Relaxed structures from a DFT study of the gas-phase protolysis Ta(CH3)(NH2)2Cl2 + NH3 → Ta(NH2)3Cl2 + CH4

They can include metastable forms and fragments. Learned potentials proposed many of the starting structures.

A free molecule (2 Cl, 6 H, 3 N and 1 Ta atoms, singlet), relaxed in ωB97X-D3(BJ):
12
pbc="F F F"
Ta 0.012 0.022 0.006
Cl 1.759 -0.085 -1.57
Cl -1.388 0.769 1.749
N 1.414 -0.212 1.397
H 2.397 -0.307 1.184
H 1.268 0.005 2.373
N -0.899 -1.645 -0.43
H -1.642 -1.729 -1.111
H -0.693 -2.538 -0.004
N -0.671 1.568 -1.043
H -1.343 2.23 -0.682
H -0.212 1.922 -1.87

The reactants' complex (1 C, 2 Cl, 10 H, 3 N and 1 Ta atoms, singlet), relaxed in ωB97X-D3(BJ):
17
pbc="F F F"
Ta 0.456 0.402 0.193
C -1.641 -0.267 0.124
H -2.028 -0.414 1.146
H -1.797 -1.199 -0.444
H -2.26 0.516 -0.343
Cl 2.788 0.089 -0.284
Cl 0.598 0.186 2.585
N 0.187 2.322 0.495
H 0.201 2.753 1.409
H 0.036 3.003 -0.236
N 0.22 0.443 -1.779
H -0.655 0.396 -2.282
H 0.999 0.528 -2.419
N 0.689 -1.929 0.431
H 1.582 -2.124 0.872
H -0.049 -2.318 1.009
H 0.675 -2.387 -0.476
